Computed values

r2SCAN+rVV10//rev-vdW-DF2 gives cyclo[C(CH3)CH2CH2CH2CH2] adsorbed on Sc/Si-terminated ScSi(010) (axes c < a < b) (remark: the same calculation in rev-vdW-DF2 missed its lab check) a ΔE_f [CH4(g)/H2(g) reference] of 4.33 eV.
HSE06 ΔSCF on r2SCAN+rVV10 geometries gives a surface Mg atom (bonded to 5 O, and to N of the adsorbate; 0.1 Å above the adsorbate-free surface's top heavy atom; Mg-O 2.07 to 2.22 Å, Mg-adsorbate N 2.18 Å; one of 2 alike) beside intact adsorbed W(NtBu)2(NMe2)2 on clean MgO(100) surface (coverage 0.57 per nm²) (remark: its lab check passed, but had no case like this; its calibration, in a metal, may not carry over) a Mg 2p3/2 binding energy (referenced to the vacuum level of the adsorbate-free surface, calibrated to one measured line) of 53.35 eV.
HSE06-D3//r2SCAN+rVV10 predicts that adsorption system of PH3 on hydroxylated ZrO2(001) (monoclinic phase), 7.5 bridging OH nm^-2 (coverage 0.93 per nm², intact) (remark: not checked against measurements) has an adsorption energy, defined as E(adsorbate/surface) − E(surface) − E(free adsorbate) of -0.60 eV.
LAK on r2SCAN geometries predicts that an O atom (bonded to 4 Zn; 3.44 Å from the defect) at an O vacancy (charge +2; the missing O was bonded to 1 In and 3 Zn; nearest metals Zn at 2.4 Å, In at 2.4 Å, Zn at 2.5 Å, Zn at 2.7 Å and Zn at 2.9 Å) in amorphous In-Zn mixed oxide with a molar In-to-Zn ratio of 1:3 (remark: such values missed their lab check; a learned potential made the glass) has a nuclear quadrupole coupling constant C_Q of ¹⁷O of -2.05 MHz.
ωB97M-V//ωB97X-D3(BJ) gives the gas-phase dissociation MgH(NEt2)⁻ → MgH + NEt2⁻ (remark: not checked against measurements; the ion is at best metastable) a dissociation energy D_0 of 2.40 eV.
RPBE//rev-vdW-DF2 predicts that the splitting of CH3N(CH3)CH2CHN(CH3)CH3* into CH3N(CH3)CHCH2* and N(CH3)2* on the NiAl(100) surface with aluminum as the outermost layer has an intrinsic activation energy of the surface step, from the adsorbed reactant of 0.72 eV.
HSE06-D3(BJ)//r2SCAN+rVV10 predicts that the reaction Sn-O-H* + SiCl4 → Sn-O-SiCl3* + HCl (next cycle's ligand exchange; following O-H* + SnCl4 → O-SnCl3* + HCl and then O-SnCl3* + H2O → O-SnCl2(OH)* + HCl and then O-SnCl2(OH)* + H2O → O-SnCl(OH)2* + HCl and then O-SnCl(OH)2* + H2O → O-Sn(OH)3* + HCl; the grafted Sn is bonded to one O and one OH of the surface) on (101) face of α-cristobalite (SiO2) bearing 4.9 single silanols (≡Si–OH) per square nanometre (1.63 nm² cell) (remark: the starting surface has a lower form) has an energy of the slab's lowest unoccupied state relative to the vacuum level after reaction and removal of any gas-phase product of -2.97 eV.
optB88-vdW on rev-vdW-DF2 geometries gives an ordered monolayer of the sulfonic acid C18H38O3S (R-SO3H → RSO3* + ½ H2, R = octadecyl) on pristine (111) facet of Ir (5.24 molecules per nm², 1 per cell) (remark: this kind of calculation missed its lab check; such changes were mostly too negative; noisy by about 0.05 eV) a work function change upon coating of -3.42 eV.
HSE06 gives B-site Mg in c-boron nitride (net spin 1 μB at charge 0 and 0 μB at charge -1) a configuration coordinate displacement ΔQ for the 0/-1 transition of 0.43 amu^½ Å and a largest atomic displacement between the 0 and -1 charge states of 0.06 Å.
r2SCAN gives the (101)[010] symmetric tilt grain boundary in C11b MoSi2 (pulled along its normal at 0 K with the lateral lattice held, 30-site bicrystal 3.2 Å across at its narrowest with boundaries 15 Å apart, 450 eV cutoff, strain counted from the clean bicrystal's length, tension positive) a normal component of stress at 0% extension of 0.1 GPa, a normal component of stress at 3% extension of 12.3 GPa, a normal component of stress at 6% extension of 22.4 GPa, a normal component of stress at 9% extension of 30.3 GPa, a normal component of stress at 12% extension of 36.2 GPa and a normal component of stress at 15% extension of 40.1 GPa.
r2SCAN predicts that a Zn atom (bonded to 4 O; 3.82 Å from the defect) at interstitial H (charge -1; as a hydroxyl; nearest metals Ga at 2.4 Å, Zn at 2.5 Å, Zn at 2.5 Å, Zn at 2.7 Å and Zn at 2.7 Å) in amorphous Ga-Zn mixed oxide with a molar Ga-to-Zn ratio of 1:2 (remark: such values missed their lab check; a learned potential made the glass; metals trap two of the electrons, and in HSE06 such forms are almost never as stable as charge +1; includes a lasting rearrangement of the glass) has a C_Q (e²qQ/h) of ⁶⁷Zn of -16.3 MHz and an electric-field-gradient (EFG) asymmetry η of 0.46.
RPBE on rescaled rev-vdW-DF2 geometries predicts that an interstitial O atom beneath the Ru(10-11) surface (the most weakly bound atom of an adsorbed layer of 10.6 O atoms/nm² (7 per cell), with the others left on the surface, most stable site up to 2.15 Å deep) (remark: the same calculation in rev-vdW-DF2 missed its lab check on pure metals; a host atom moved far off its site) has a relative energy (on-surface oxygen taken as zero) of 2.21 eV.